At the r2SCAN+D3(BJ) level, In2Ga2Se3Te in #6 shows a hole effective mass (harmonic mean over directions) of 0.228 m₀.
At the GW (G₀W₀@r2SCAN) level, a (110)-oriented surface of In2GaAlSe6 in #15 (8.7 Å thick) shows a theoretical minimum vertical band gap of 3.119 eV.
At the r2SCAN+rVV10 level, a neutral Si-on-Co antisite (Si_Co) in Y2RuCoSi2 in #115 (24-site supercell, all Δμ = 0 relative to the elemental phases) (remark: doubtful: it includes the strain energy of another functional's geometry) shows an E_form of 1.19 eV.
According to DFT (LDA), a (100) film of LaIr2Al2 (about 8 Å thick (on the ordered crystal's own axes), with Ga for the outermost Al) has a work function of 4.23 eV.